Simulation summary

compound, space group, theory, remark, highest phonon wavenumber at q = 0 (without LO–TO splitting) [cm^-1]
AlV2, I4/mmm, PET-OMat-S (machine-learned potential), without LO-TO splitting, 343
In2Cu2BiSb, P-4m2, PET-MAD-S 1.6 (machine-learned potential), without LO-TO splitting, 143